RPBE//rev-vdW-DF2 run on layer of atomically adsorbed Si on θ-CuAl2(101) terminated by both Al and Cu, 1.41 nm² cell (remark: not checked against measurements; the surface itself rearranges) finished: integral formation energy per adsorbate at 12.8 nm⁻², SiH4(g)/H2(g) references = 0.16 eV, integral formation energy per adsorbate at 14.9 nm⁻², SiH4(g)/H2(g) references = 0.17 eV
optB88-vdW//rev-vdW-DF2 run on an adlayer of RhCp on Rh(100), 1.16 nm² cell (remark: not checked against measurements; at best metastable in rev-vdW-DF2; lies above a mixture of thinner and denser layers in rev-vdW-DF2) finished: mean energy of formation per adsorbate from Rh(s), CH4(g) and H2(g) at 4.3 per nm² = 5.13 eV